Calculated properties

r2SCAN+rVV10 gives a slab of Pca2_1 Hf$_{0.5}$Zr$_{0.5}$O$_2$(111) in contact on both sides with the (111) surface of short-circuited platinum electrodes (6 cation planes thick, ordered alloy, fcc Pt strained to fit the film, abrupt single-domain model, polarization counted from cubic fluorite, with 1/2 H added for each outermost cation at its top interface, polarized away from the top interface, at the interface that the polarization points away from) (remark: not checked against measurements) an areal density of O-H bonds of 2.2 per nm², a shortest length of O-H bonds of 1.01 Å and a mean length of O-H bonds of 1.01 Å.